First-principles data

r²SCAN+rVV10 gives (1-ethyl-1,4-cyclohexadiene)(ethylbenzene)ruthenium adsorbed on TiN(111) surface with a full O monolayer at bulk-continuation N sites, one in three O present as O-H (0.93 nm² surface unit cell) (remark: crowded by its periodic images) a difference in cell dipole moment, after minus before adsorption (positive if its positive end points outward) of 0.01 e Å, a ΔΦ$_{ads}$ of -0.02 eV, a vibrational zero-point term in the adsorption energy of 0.02 eV and an entropy change on adsorption (harmonic approximation, 250 °C, 1 bar) of -204 J/(mol K).
r²SCAN+rVV10 predicts that MoCl5 adsorbed on hydroxylated hexagonal La2O3(0001), with 10.0 OH per nm² (1.20 nm² cell) (remark: includes a rearrangement of the surface; the slab has a lower form; the surface has many forms, and lower ones may exist) has a difference in cell dipole moment, after minus before adsorption (positive if its positive end points outward) of -1.48 e Å, a vibrational zero-point term in the adsorption energy of 0.09 eV and an entropy change on adsorption (harmonic approximation, 250 °C, 1 bar) of -210 J/(mol K).
r²SCAN+rVV10 gives H2 adsorbed on a full inhibitor layer of acetic acid (bound by AcOH + OH* → C2H3O2* + H2O; 3.8 per nm²) on model ruthenium native oxide, disordered RuO$_2$ on Ru(0001), OH density 3.8 per nm² (1.57 nm² surface unit cell) (remark: one patch of a glass that a learned potential made) a difference in cell dipole moment, after minus before adsorption (positive if its positive end points outward) of 0.03 e Å, a ΔΦ$_{ads}$ of -0.03 eV, a vibrational zero-point term in the adsorption energy of 0.15 eV and an entropy change on adsorption (harmonic approximation, 250 °C, 1 bar) of -119 J/(mol K).
r²SCAN+rVV10 predicts that H2 adsorbed on Si(100)-(2×1), with one H on each dimer atom, carrying the product of Ru(chd)(CO)3 → Ru(chd)(CO)2* + CO (1.18 nm² surface unit cell) has a difference in cell dipole moment, after minus before adsorption (positive if its positive end points outward) of -0.01 e Å, a vibrational zero-point term in the adsorption energy of 0.04 eV and an entropy change on adsorption (harmonic approximation, 250 °C, 1 bar) of -65 J/(mol K).
r²SCAN+rVV10 predicts that H2O adsorbed on a full inhibitor layer of ethanol (bound by EtOH + OH* → C2H5O* + H2O; 3.4 per nm²) on amorphous MoO$_3$ with an OH density of 4.1 nm⁻², as a model of native Mo oxide (1.46 nm² surface unit cell) (remark: one patch of a glass that a learned potential made) has a difference in cell dipole moment, after minus before adsorption (positive if its positive end points outward) of 0.08 e Å, a vibrational zero-point term in the adsorption energy of 0.12 eV and an entropy change on adsorption (harmonic approximation, 250 °C, 1 bar) of -148 J/(mol K).
r²SCAN+rVV10 gives H2O adsorbed on a full inhibitor layer of diethyl sulfide (bound by Et2S → C2H5S* + C2H5*; 2.5 per nm²) on pristine Ru(0001) (1.57 nm² surface unit cell) (remark: the reference surface relaxed to a lower form) a difference in cell dipole moment, after minus before adsorption (positive if its positive end points outward) of 0.02 e Å, a ΔΦ$_{ads}$ of -0.03 eV, a vibrational zero-point term in the adsorption energy of 0.08 eV and an entropy change on adsorption (harmonic approximation, 250 °C, 1 bar) of -145 J/(mol K).
r²SCAN+rVV10 gives H2 adsorbed on a full inhibitor layer of pivalic acid (bound by tBuCOOH → C5H9O* + O* + ½ H2; 2.6 per nm²) on pristine Mo(110) (1.54 nm² surface unit cell) a difference in cell dipole moment, after minus before adsorption (positive if its positive end points outward) of 0.00 e Å, a ΔΦ$_{ads}$ of 0.00 eV, a vibrational zero-point term in the adsorption energy of 0.06 eV and an entropy change on adsorption (harmonic approximation, 250 °C, 1 bar) of -74 J/(mol K).
r²SCAN+rVV10 gives tetrakis(ethylmethylamido)hafnium adsorbed on (101) surface of α-cristobalite SiO$_2$ with 4.9 Si–H bonds per nm² (1.63 nm² surface unit cell) a difference in cell dipole moment, after minus before adsorption (positive if its positive end points outward) of -0.04 e Å, a vibrational zero-point term in the adsorption energy of 0.02 eV and an entropy change on adsorption (harmonic approximation, 250 °C, 1 bar) of -209 J/(mol K).
r²SCAN+rVV10 gives Mo(CO)6 adsorbed on c(2×2)-Cl phase on Cu(100), half a monolayer in the fourfold hollow sites (1.01 nm² surface unit cell) a difference in cell dipole moment, after minus before adsorption (positive if its positive end points outward) of 0.01 e Å, a ΔΦ$_{ads}$ of -0.02 eV, a vibrational zero-point term in the adsorption energy of 0.01 eV and an entropy change on adsorption (harmonic approximation, 250 °C, 1 bar) of -164 J/(mol K).
r²SCAN+rVV10 predicts that MoF6 adsorbed on (001)-oriented monoclinic HfO$_2$ with an aminated surface of 3.8 NH$_2$ bridges and 3.8 OH bridges per nm² (1.06 nm² surface unit cell) (remark: includes a surface proton's move; the slab has a lower form) has a difference in cell dipole moment, after minus before adsorption (positive if its positive end points outward) of -0.71 e Å, a vibrational zero-point term in the adsorption energy of 0.06 eV and an entropy change on adsorption (harmonic approximation, 250 °C, 1 bar) of -187 J/(mol K).
r²SCAN+rVV10 gives MoCl5 adsorbed on wurtzite-phase ZnO(0001) hydroxylated to a coverage of 5.6 bridge-bonded OH per nm² (1.08 nm² surface unit cell) (remark: includes a rearrangement of the surface; the polar slab has an unscreened field) a difference in cell dipole moment, after minus before adsorption (positive if its positive end points outward) of -1.55 e Å, a vibrational zero-point term in the adsorption energy of 0.08 eV and an entropy change on adsorption (harmonic approximation, 250 °C, 1 bar) of -191 J/(mol K).
r²SCAN+rVV10 predicts that MoF6 adsorbed on β-Si3N4(0001) with 6.0 Cl and 6.0 NH per nm² (1.50 nm² cell) has a difference in cell dipole moment, after minus before adsorption (positive if its positive end points outward) of 0.00 e Å, a vibrational zero-point term in the adsorption energy of 0.01 eV and an entropy change on adsorption (harmonic approximation, 250 °C, 1 bar) of -138 J/(mol K).